Computed values

r2SCAN run on NaYIn4S8 (No. 160) finished: distance to the next valence band = 0.00 eV
r2SCAN run on NaSbO2 (C2/c) finished: distance to the next valence band = 0.71 eV
r²SCAN+rVV10 run on RbHgCl3 (No. 12) finished: distance to the next valence band = 0.03 eV
r2SCAN run on PmAsO4 (No. 141) finished: distance to the next valence band = 0.00 eV